DFT (PBEsol) predicts that Hf2AlC MAX phase (P63/mmc) has a formation energy from the elements of -0.73 eV/atom. MS0 gives Pd2Pb3 (P63/mmc) a formation energy from the elements of -0.27 eV/atom. OFR2 predicts that trigonal Cr₅W₄ (P3̄m1, #164) has a formation energy from the elements of 0.08 eV/atom. HSE06 hybrid DFT predicts that orthorhombic Mg₂CuGaSe₄ (Ama2, #40) has a formation energy from the elements of -0.98 eV/atom. DFT (PBEsol) predicts that orthorhombic Ga₅N₃O₃ (Pmm2, #25) has a formation energy from the elements of -1.16 eV/atom. SCAN gives Rh4P4Se3S (R3) a formation energy from the elements of -0.76 eV/atom. DFT (PBEsol) gives orthorhombic Zr₂ScRu₃ (Immm, #71) a formation energy from the elements of -0.39 eV/atom. MS-B86bl gives orthorhombic HfSnMgN (Cmcm, #63) (remark: doubtful: it includes the strain energy of another functional's geometry) a formation energy from the elements of -0.07 eV/atom. r2SCAN+D3(BJ)+SOC gives CBrN (R3m) a formation energy from the elements of 0.38 eV/atom. In the lab, CBrN (Pmmn) shows a formation enthalpy of 33.58 kcal/mol (298 K). optPBE-vdW predicts that monoclinic YGe₂ (C2/m, #12) has a formation energy from the elements of -0.53 eV/atom. DFT-LDA predicts that cubic nickel dioxide (Fm3̄m, #225) (remark: doubtful: it includes the strain energy of another functional's geometry) has a formation energy from the elements of -0.57 eV/atom. RPA@r2SCAN predicts that trigonal CuAuNiSn₂ (P3m1, #156) (remark: doubtful: it includes the strain energy of another functional's geometry) has a formation energy from the elements of -0.16 eV/atom. rVV10 gives monoclinic C₆H₁₂N₂S₄Sn (C2/c, #15) a formation energy from the elements of -0.17 eV/atom. r2SCAN meta-GGA predicts that monoclinic La₂Nb₂C₃ (C2/m, #12) has a formation energy from the elements of -0.43 eV/atom. PET-MAD-S 1.6 (machine-learned potential) gives trigonal In₃Ga₃P₂As₄ (P3m1, #156) a formation energy from the elements of -0.39 eV/atom. r2SCAN meta-GGA gives monoclinic LiYBr₄ (P2/m, #10) (remark: doubtful: it includes the strain energy of another functional's geometry) a formation energy from the elements of -2.14 eV/atom. DFT (PBEsol) gives Li2GeO3 (Cmc21) a formation energy from the elements of -2.05 eV/atom. AM05 predicts that trigonal BaRuSbO₆ (P312, #149) (remark: doubtful: it includes the strain energy of another functional's geometry) has a formation energy from the elements of -1.60 eV/atom. TM predicts that monoclinic Cu₂Ag (C2/m, #12) (remark: doubtful: it includes the strain energy of another functional's geometry) has a formation energy from the elements of 0.08 eV/atom. PET-OMat-S (machine-learned potential) gives tetragonal Co₄NiAl₅ (P4/mmm, #123) a formation energy from the elements of -0.61 eV/atom. SevenNet-l3i5 (machine-learned potential) predicts that rhombohedral KTaO₂ (R3m, #160) has a formation energy from the elements of -2.03 eV/atom. DFT (PBEsol) predicts that monoclinic Ba₂Au₂Sn (C2/c, #15) has a formation energy from the elements of -0.72 eV/atom. HSE06 hybrid DFT predicts that orthorhombic Pt₅Cu₇ (Cmmm, #65) has a formation energy from the elements of -0.14 eV/atom. DFT (PBEsol) predicts that tetragonal HfZnPd₆ (P4/mmm, #123) has a formation energy from the elements of -0.61 eV/atom. DFT-LDA gives tetragonal RuNi₂Ga (P4/mmm, #123) a formation energy from the elements of -0.13 eV/atom. PET-OMat-S (machine-learned potential) gives rhombohedral Zr₃Te₂Se (R32, #155) a formation energy from the elements of -1.02 eV/atom. LAK predicts that rhombohedral SrLa₂TaO₆ (R3̄, #148) (remark: doubtful: it includes the strain energy of another functional's geometry) has a formation energy from the elements of -3.37 eV/atom. r2SCAN+D3(BJ) predicts that monoclinic Ba₅Mg (C2/m, #12) has a formation energy from the elements of 0.02 eV/atom. SevenNet-0 (machine-learned potential) predicts that EuMg2Ag4 (I4/mmm) has a formation energy from the elements of -0.27 eV/atom. HSE06 hybrid DFT gives SrRh2SiGe (Cm) a formation energy from the elements of -1.00 eV/atom. DFT (PBEsol) predicts that NaCu2VTe4 (P-42m) has a formation energy from the elements of -0.25 eV/atom. r2SCAN-L gives rhombohedral SbGa₄PAs₄ (R3m, #160) (remark: doubtful: it includes the strain energy of another functional's geometry) a formation energy from the elements of -0.22 eV/atom.